Calculated properties

Q: What does HSE06 give for FrRb4F5 (C2/m)?
A: The theoretical least direct gap is 7.28 eV, the theoretical band gap with spin-orbit coupling is 6.94 eV and the theoretical least direct gap with spin-orbit coupling is 7.09 eV.